DFT results

CaZrGeO5 (space group P-1), (100) surface, ending in Ca over O, from the bulk band edges
functional: HSE06
IP: 5.43 eV

C7H8BNO2(011) slab (space group No. 19), H (out of CH2) termination above 2 H (out of CH3O), CH, CH, CHO (out of CH3O), 2 H, HO, C, C, CH (out of CH2) and CHB, from the bulk band edges
functional: r²SCAN+rVV10
IP: 5.78 eV

Hf2ON2 (space group I4/mmm), (101) surface, ending in N over Hf, from the bulk band edges
functional: r2SCAN
IP: 5.22 eV

In2GeTe (space group I-42d), (101) surface, ending in half a plane of In over Te, from the bulk band edges
functional: r²SCAN+rVV10
IP: 4.77 eV

YSc2In3Se6(10-1) slab (space group No. 12), 2 Se termination above Se, from the bulk band edges
functional: r²SCAN+rVV10
IP: 3.56 eV

LiCaUF8(110) slab (space group No. 82), F termination above F and F, from the bulk band edges
functional: HSE06
IP: 9.81 eV

ScNbCo2Bi2(001) slab (space group No. 31), a half layer of Co termination above Co and NbBi, from the bulk band edges
functional: r2SCAN
IP: 3.84 eV

PbCl2-type BaBrCl(100) slab, Cl termination above Br, from the bulk band edges
functional: HSE06
IP: 8.50 eV

Cu3N(110) slab (space group No. 221), 2 Cu termination above CuN, from the bulk band edges
functional: r2SCAN
IP: 4.51 eV

rock salt PbSe(100) slab, PbSe termination above PbSe, from the bulk band edges
functional: r²SCAN+rVV10
IP: 4.41 eV

Zr3TiO8(001) slab (space group No. 121), 2 O termination above 2 Zr, from the bulk band edges
functional: r2SCAN
IP: 7.96 eV

anti-Ruddlesden-Popper Ba4Sb2O (space group I4/mmm), (101) surface, ending in half a plane of BaO over Ba, from the bulk band edges
functional: HSE06
IP: 2.47 eV